DFT results

A (10-10) slab of intermetallic Pt2NiAl4 in R-3m (thickness t = 6.0 Å) was studied in r2SCAN+rVV10, where its vacuum work function equals 4.37 eV.
Within DFT-HSE06, the (001) surface of Zr2InN in Cmcm (9.2 Å film) is found to have a vacuum work function of 3.45 eV.
Within r2SCAN+rVV10, the (010) surface of Zr2Ti3Ni2 in C2/m (9.7 Å film) is found to have a vacuum work function of 3.88 eV.
Within HSEsol, a (100) slab of intermetallic Hf2Zr3Rh3 in Immm (thickness t = 6.8 Å) is found to have a vacuum work function of 3.70 eV.
Within r2SCAN+rVV10, a (110) slab of intermetallic FeRh5Ga4 in P4/mmm (thickness t = 4.2 Å) is found to have a vacuum work function of 4.84 eV.
A (110) slab of intermetallic Sc2MoMn in P4mm (thickness t = 6.4 Å) was studied in DFT-PBEsol, where its vacuum work function equals 3.61 eV.
A (110) slab of intermetallic NbW in Amm2 (thickness t = 8.3 Å) was studied in DFT-r2SCAN, where its vacuum work function equals 3.88 eV.
A (010) film of NbMo4 (about 9 Å thick ({110} on the underlying cubic axes)) was studied in DFT (LDA), where its vacuum work function equals 4.43 eV.
Within DFT-HSE06, a (100) slab of tin mercury sulfide (Sn2HgS3) in I4/mmm (thickness t = 5.9 Å) is found to have a vacuum work function of 4.55 eV.
The (010) surface of V4NiGa in Cmmm (12.4 Å film) was studied in DFT-r2SCAN, where its vacuum work function equals 5.16 eV.
A (11-20) slab of intermetallic Pd3Ni4 in R3m (thickness t = 3.9 Å) was studied in DFT-r2SCAN, where its vacuum work function equals 4.51 eV.
A (001) slab of barium indium germanide (Ba3In2Ge4) in C2/m (thickness t = 17.4 Å) was studied in r2SCAN+SOC, where its vacuum work function equals 3.53 eV.
Within HSEsol, a (001) slab of cobalt nickel selenide (CoNi2Se4) in C2/m (thickness t = 5.3 Å) is found to have a vacuum work function of 5.51 eV.
A (11-20) slab of hafnium zirconium nitride (Hf2ZrN2) in R3m (thickness t = 6.4 Å) was studied in vdW-DF-cx, where its vacuum work function equals 2.98 eV.
Within DFT-HSE06, a (110) slab of intermetallic VPd2Ag in P4/mmm (thickness t = 7.8 Å) is found to have a vacuum work function of 4.47 eV.
Within DFT-HSE06, a (010) slab of intermetallic TiMo in Pmmn (thickness t = 7.9 Å) is found to have a vacuum work function of 3.35 eV.
A (100) slab of intermetallic Sc2MnRh3 in Cmmm (thickness t = 6.5 Å) was studied in DFT (LDA), where its vacuum work function equals 4.17 eV.
A (001) slab of strontium rhodium arsenide (SrRhAs) in P213 (thickness t = 9.7 Å) was studied in optB88-vdW, where its vacuum work function equals 3.58 eV.
A (100) slab of intermetallic VMoRu in P4/nmm (thickness t = 6.0 Å) was studied in DFT-r2SCAN, where its vacuum work function equals 3.87 eV.
Within DFT-HSE06, a (010) slab of niobium cobalt silicide (Nb2CoSi2) in C2/m (thickness t = 5.5 Å) is found to have a vacuum work function of 4.54 eV.
Within DFT-HSE06, a (100) slab of intermetallic Ti2Co2Pd in P4/mbm (thickness t = 6.7 Å) is found to have a vacuum work function of 3.84 eV.
Within DFT-PBEsol, a (001) slab of intermetallic CrAl8 in I4/mmm (thickness t = 5.9 Å) is found to have a vacuum work function of 4.48 eV.
Within vdW-DF-cx, a (110) slab of yttrium platinum telluride (Y5PtTe4) in I4/mmm (thickness t = 11.9 Å) is found to have a vacuum work function of 3.01 eV.
Within MS-B86bl, a (010) slab of titanium boride (Ti3B4) in Immm (thickness t = 6.5 Å) is found to have a vacuum work function of 4.17 eV.